Compound	Case	Theory	Remark	Lower principal epitaxial strain of the electrode on the film (tensile positive) [%]	Algebraically larger principal strain of the electrode made commensurate with the film (compression negative) [%]
shorted metal-ferroelectric-metal structure of Pca2_1 HfO2(001) with Re(0001) as top and bottom electrodes	monodomain layer 8 cation planes thick, abrupt junctions, hcp Re strained to be commensurate with it, P taken as the difference from cubic fluorite	r²SCAN+rVV10	not checked against measurements	-5.3	5.0
slab of hexagonal wurtzite Ga0.67Sc0.33N(0001) in contact on both sides with the N-terminated surface of short-circuited WN(0001) electrodes	abrupt-interface single-domain slab with 8 cation planes, minority cations forming ordered zigzag chains, film lattice imposed in plane on NiAs-type WN	r²SCAN+rVV10	not checked against measurements	1.3	1.3
a shorted capacitor of polar (Pca21) Hf0.5Zr0.5O2 (001) between W(110) electrodes	8 cation planes thick, ordered alloy, at +1% biaxial strain, bcc W strained to fit the film, abrupt single-domain model, polarization counted from cubic fluorite	r²SCAN+rVV10	not checked against measurements	1.3	3.2
(001)-oriented ferroelectric KNbO3 film (P4mm) sandwiched between short-circuited ruthenium-terminated RuAl(001) electrodes	film: 17 cation layers, termination: NbO2, electrodes: RuAl (CsCl prototype) strained to the film, model: abrupt single-domain	r²SCAN+rVV10	not checked against measurements	-5.8	-5.8
zero-bias junction of w-AlN(0001) with O-terminated RuO2(100) on both sides	d = 8 cation planes, rutile RuO2 strained to be commensurate with the film, one domain	r²SCAN+rVV10	not checked against measurements	-1.7	1.3
short-circuited Pt(001)/BaTiO3(001)/Pt(001) capacitor with a tetragonal P4mm film	21 cation planes thick, ending in BaO, fcc Pt strained to fit the film, abrupt single-domain model	r²SCAN+rVV10	not checked against measurements	0.8	0.8
a shorted capacitor of polar (Pca21) HfO2 (001) between V(110) electrodes	8 cation planes thick, bcc V strained to fit the film, abrupt single-domain model, polarization counted from cubic fluorite	r²SCAN+rVV10	not checked against measurements	1.2	3.0
shorted metal-ferroelectric-metal structure of Pca2_1 Hf0.5Zr0.5O2(001) with Rh(110) as top and bottom electrodes	8 cation layers, ordered cation arrangement, fcc rhodium pseudomorphic to the film, single ferroelectric domain, abrupt junctions, P relative to centrosymmetric cubic fluorite	r²SCAN+rVV10	not checked against measurements	-2.3	-0.5
zero-bias junction of w-AlN(0001) with N-terminated NbN(111) on both sides	8 cation layers thick, rock-salt NbN strained to match the film, abrupt interfaces, single domain	r²SCAN+rVV10	not checked against measurements	-0.4	-0.4
shorted metal-ferroelectric-metal structure of Pca2_1 Hf0.5Zr0.5O2(001) with Pd(111) as top and bottom electrodes	8 cation layers, ordered cation arrangement, fcc palladium pseudomorphic to the film, single ferroelectric domain, abrupt junctions, P relative to centrosymmetric cubic fluorite	r²SCAN+rVV10	not checked against measurements	-4.9	5.4
a shorted capacitor of polar (Pca21) ZrO2 (001) between V(110) electrodes	8 cation planes thick, bcc V strained to fit the film, abrupt single-domain model, polarization counted from cubic fluorite	r²SCAN+rVV10	not checked against measurements	2.1	4.0
a shorted capacitor of wurtzite AlN (0001) between Co-ended CoSi2(001) electrodes	8 cation planes thick, fluorite-type CoSi2 strained to fit the film, abrupt single-domain model	r²SCAN+rVV10	not checked against measurements	-2.6	1.2
shorted metal-ferroelectric-metal structure of Pca2_1 ZrO2(001) with W(110) as top and bottom electrodes	monodomain film of 6 cation layers, body-centered cubic tungsten strained to match it, abrupt interfaces, cubic fluorite as the nonpolar reference	r²SCAN+rVV10	not checked against measurements	0.8	2.6
a shorted capacitor of tetragonal (P4mm) PbTiO3 (001) between Ir-ended IrAl(001) electrodes	17 cation planes thick, ending in PbO, CsCl-type IrAl strained to fit the film, abrupt single-domain model	r²SCAN+rVV10	not checked against measurements	-8.3	-8.3
zero-bias junction of w-Al0.67Sc0.33N(0001) with Ti-terminated TiN(111) on both sides	t_FE = 8 cation layers, ordered alloy (minority-cation zigzag chains), B1-TiN strained to match the FE, single domain, abrupt electrode/FE interfaces	r²SCAN+rVV10	not checked against measurements	-5.6	-5.1
polar Pca2_1 HfO2(001) slab between the Nb faces of two NbN(111) electrodes shorted together	d = 8 cation planes, B1-phase NbN strained to be commensurate with the film, one domain, abrupt junctions, P referred to the cubic fluorite parent phase	r²SCAN+rVV10	not checked against measurements	-3.4	-3.2
metal-ferroelectric-metal stack of (111)-oriented Pca2_1 ZrO2 and N-terminated VN(111) at zero bias	d = 6 cation planes, B1-phase VN strained to be commensurate with the film, one domain, abrupt junctions, P referred to the cubic fluorite parent phase	r²SCAN+rVV10	not checked against measurements	-6.5	-4.0
short-circuited Pt(111)/wurtzite Al0.67Sc0.33N(0001)/Pt(111) capacitor	8 cation planes thick, ordered alloy with zigzag chains of the rarer cation, at +1% biaxial strain, fcc Pt strained to fit the film, abrupt single-domain model	r²SCAN+rVV10	not checked against measurements	2.3	2.8
a shorted capacitor of wurtzite AlN (0001) between N-ended MoN(0001) electrodes	8 cation planes thick, NiAs-type MoN strained to fit the film, abrupt single-domain model	r²SCAN+rVV10	not checked against measurements	-4.1	-4.1
shorted metal-ferroelectric-metal structure of Pca2_1 HfO2(001) with Rh(111) as top and bottom electrodes	8 cation layers thick, fcc Rh strained to match the film, abrupt interfaces, single domain, polarization referenced to cubic fluorite	r²SCAN+rVV10	not checked against measurements	-5.8	2.8
tetragonal (P4mm) PbTiO3(001) sandwiched between SrO-terminated SrRuO3(001) electrodes under short-circuit conditions	17-cation-layer film, TiO2 termination, biaxial epitaxial strain of -3%, SrRuO3 (cubic perovskite) strained to the film lattice, abrupt monodomain model	r²SCAN+rVV10	not checked against measurements	-4.0	-4.0
polar orthorhombic Hf0.5Zr0.5O2(111) thin film (space group Pca2_1) with iridium (111) top and bottom electrodes shorted together	6 cation layers, ordered cation arrangement, fcc iridium pseudomorphic to the film, single ferroelectric domain, abrupt junctions, P relative to centrosymmetric cubic fluorite	r²SCAN+rVV10	not checked against measurements	-0.8	1.8
a shorted capacitor of polar (Pca21) ZrO2 (001) between O-ended RuO2(100) electrodes	8 cation planes thick, rutile RuO2 strained to fit the film, abrupt single-domain model, polarization counted from cubic fluorite	r²SCAN+rVV10	not checked against measurements	-3.5	-0.8
tetragonal (P4mm) BaTiO3(001) sandwiched between RuO2-terminated SrRuO3(001) electrodes under short-circuit conditions	9-cation-layer film, BaO termination, SrRuO3 (cubic perovskite) strained to the film lattice, abrupt monodomain model	r²SCAN+rVV10	not checked against measurements	1.2	1.2
(001)-oriented ferroelectric KNbO3 film (P4mm) sandwiched between short-circuited iridium-terminated IrAl(001) electrodes	film: 17 cation layers, termination: NbO2, electrodes: IrAl (CsCl prototype) strained to the film, model: abrupt single-domain	r²SCAN+rVV10	not checked against measurements	-6.1	-6.1
a shorted capacitor of wurtzite Al0.67Sc0.33N (0001) between Hf(0001) electrodes	8 cation planes thick, ordered alloy with zigzag chains of the rarer cation, hcp Hf strained to fit the film, single domain	r²SCAN+rVV10	not checked against measurements	2.2	2.7
short-circuited Rh(001)/BaTiO3(001)/Rh(001) capacitor with a tetragonal P4mm film	16 cation planes thick, ending in TiO2 below and BaO above, fcc Rh strained to fit the film, abrupt single-domain model	r²SCAN+rVV10	not checked against measurements	4.5	4.5
zero-bias junction of w-AlN(0001) with Ni-terminated NiSi2(001) on both sides	film thickness 8 cation planes, fluorite NiSi2 electrodes strained to the film, sharp interfaces, single domain	r²SCAN+rVV10	not checked against measurements	0.0	3.9
shorted metal-ferroelectric-metal structure of Pca2_1 HfO2(001) with Mo(110) as top and bottom electrodes	monodomain film of 8 cation layers, body-centered cubic molybdenum strained to match it, abrupt interfaces, cubic fluorite as the nonpolar reference	r²SCAN+rVV10	not checked against measurements	0.3	2.1
short-circuited Al(001)/KNbO3(001)/Al(001) capacitor with a tetragonal P4mm film	17 cation planes thick, ending in KO, fcc Al strained to fit the film, abrupt single-domain model	r²SCAN+rVV10	not checked against measurements	-0.4	-0.4
short-circuited Pt(001)/PbTiO3(001)/Pt(001) capacitor with a tetragonal P4mm film	17 cation planes thick, ending in TiO2, fcc Pt strained to fit the film, abrupt single-domain model	r²SCAN+rVV10	not checked against measurements	-1.4	-1.4
a shorted capacitor of wurtzite Ga0.67Sc0.33N (0001) between N-ended TaN(111) electrodes	8 cation planes thick, ordered alloy with zigzag chains of the rarer cation, rock-salt TaN strained to fit the film, abrupt single-domain model	r²SCAN+rVV10	not checked against measurements	6.5	6.5